ErCl3 (space group Fddd) was studied in r2SCAN+rVV10 (remark: 4f moments left out), where its total magnetic moment per atom equals 0.00 μB per atom.
Within DFT-r2SCAN, TaMn (space group Pm-3m) is found to have a total magnetic moment per atom of 0.00 μB per atom.
Within DFT-r2SCAN, Al2B3 (space group P-31m) is found to have a total magnetic moment per atom of 0.00 μB per atom.
Within DFT-HSE06, La4InAl3N8 (space group P3121) is found to have a total magnetic moment per atom of 0.00 μB per atom.